Computed values

Formula	Symmetry	Case	Functional	Remark	Result
methylated amorphous SiO2 with 2.8 Si-CH3/nm² and 1.4 OH/nm² (model of SiOCH)	-	reaction APTES → C9H22NO3Si* + H* (by N-H scission, opening one of the surface's Si-O bonds; APTES = (3-aminopropyl)triethoxysilane), 1.45 nm² supercell, gas pressure 10 Pa	transition-state theory on optB88-vdW//r²SCAN+rVV10	r2SCAN+rVV10 missed its lab check on sticking probabilities; one patch of a glass that a learned potential made; the slab may have a lower form; with estimated vibrations	decadic logarithm of the rate coefficient in s⁻¹ for reaction out of the adsorbed state at 250 °C -1.3
the reaction Al(CH3)3F* → Al(CH3)2F* + CH3* on Mo(111)	-	-	harmonic transition-state theory on RPBE//rev-vdW-DF2	no saddle, as the path falls straight to the products	log10 of the rate constant of the forward reaction in s⁻¹ at 200 °C 10.6; log10 of the rate constant of the forward reaction in s⁻¹ at 300 °C 11.0; log10 of the rate constant of the forward reaction in s⁻¹ at 400 °C 11.2; log₁₀(k_−1/s⁻¹), reverse step, per site with θ = 1 for each reacting adsorbate, T = 300 °C -0.5
diamond-cubic germanium	-	(P_Ge + F_i) complex, at the measured lattice, charge 0, C3v symmetry, local vibrational mode: the highest of 2, 2-fold degenerate	HSE06	the cell may be too small	vibrational wavenumber in the harmonic approximation using a cell with 64 sites and a single k point 349 1/cm
titanium aluminide	#123	N_i, energetically preferred site, N with 2 Al and 4 Ti neighbors, referenced to N2 gas	RPBE on rescaled r²SCAN geometries	not checked against measurements; run without spin, though r2SCAN would give the crystal moments	dissolution energy neglecting zero-point vibrations -1.68 eV; solution energy with zero-point vibrational energy (ZPVE) evaluated at the r2SCAN level -1.66 eV
SiMe3F adsorbed on hydroxylated monoclinic HfO2(-111), with 2.3 terminal OH and 2.3 bridging OH per nm²	-	coverage 0.76 per nm², reacted: split into SiC3H9 (on O) and F (on Hf), 1 Si-F bond opened	RPBE-D3//r²SCAN+rVV10	not checked against measurements; other products may be lower	reactive adsorption energy relative to the gas-phase molecule (negative = exothermic) -1.16 eV
gas-phase ion-pair formation e⁻ + Mg(OH)(OEt) → Mg(OEt)⁺ + OH⁻ + e⁻	-	-	PBE0-D3(BJ)//ωB97X-D3(BJ)	not checked against measurements	thermochemical onset at 0 K 10.16 eV
4H-silicon carbide	-	Au_i, net magnetization 1 μB (q = +2), 0 μB (q = +1), metastable geometry for q = +1	r²SCAN	this method missed its lab check	(+1/+2) level relative to the valence band maximum 0.20 eV; (+1/+2) level's depth below the conduction band minimum 2.41 eV
gas-phase dissociation AsCl2(NEtMe)⁺ → AsCl2⁺ + NEtMe	-	-	ωB97M-V//ωB97X-D3(BJ)	not checked against measurements; the ion is at best metastable	energy of dissociation at 0 K 2.82 eV